DFT (r2SCAN) run on Si₃Ge (space group P-4m2) in which N replaces 1.56% of the Ge atoms (1.9×10²⁰ cm⁻³), ordered alloy, periodic array of neutral dopants, at the undoped r2SCAN lattice, site symmetry m (remark: not checked against measurements; another form is close in energy, and other methods may prefer it) finished: average first-shell distance around nitrogen = 2.169 angstrom, shortest N nearest-neighbor distance = 1.842 angstrom, maximum nearest-neighbor (NN) distance d_max of N = 3.146 angstrom, displacement of the N atom from its ideal lattice site = 0.60 angstrom, total spin moment per impurity = 1 μ_B, mean nearest-neighbour distance at the substitution site in the pristine host = 2.396 angstrom